| formula | space group | functional | result |
|---|---|---|---|
| tetragonal BeCdTe2 | I-42d, #122 | r2SCAN+rVV10 | mean Cd Bader volume 23.6 Å³; mean Be Bader volume 3.1 Å³; mean Te Bader volume 42.2 Å³ |
| monoclinic TaCe2S6 | P2_1/c, #14 | r2SCAN | total DOS at the Fermi energy calculated with SOC 0.73 per eV per atom |
| tetragonal Hf4MgN5 | I4/m, #87 | r2SCAN | interband contribution to ε2 at 3 eV 1.2; interband contribution to ε2 at 5 eV 3.6 |
| hexagonal Au5K | P6/mmm, #191 | r2SCAN | optical dielectric constant (real part, 633 nm) 2.5; imaginary part of the relative permittivity at 633 nm 7.8 |